| crystal | functional | Ir-C distance to the leaving ligand in the reactant [Å] | total Wiberg-Mayer bond order to the leaving ligand | relaxed force constant of the bond that breaks [N/m] | Bader charge on the leaving ligand in the reactant [e] | electronic dissociation energy to unrelaxed fragments [kJ/mol] |
|---|---|---|---|---|---|---|
| the gas-phase reaction IrCp(CO)(SMe2) → IrCp(SMe2) + CO | PBE0-D3(BJ) | 1.809 | 1.33 | 494 | -0.31 | 367 |